Compound, Symmetry, Theory, Remark, Effective mass of electrons [m_0]
Zr2SnS2Se4, "P3m1, no. 156", DFT-LDA, doubtful: the gap is so narrow that the bands may be inverted, 0.44
GaAl2N3, "I-4m2, no. 119", MS2, -, 0.25